Task: estimate the PBEsol result for randomly distributed substitutional Ar on Ru sites in RuAl [#221] (2.8 defects per 100 lattice sites, i.e. 6% of the Ru sublattice).
Answer: typical Ar–Ar nearest-neighbor distance 5.08 angstrom, typical nearest-neighbor distance from Ar to Ru 2.85 angstrom, typical nearest-neighbor distance from Ar to Al 2.70 angstrom, typical Ru–Ru nearest-neighbor distance 2.94 angstrom, typical nearest-neighbor distance from Ru to Al 2.52 angstrom and typical Al–Al nearest-neighbor distance 2.86 angstrom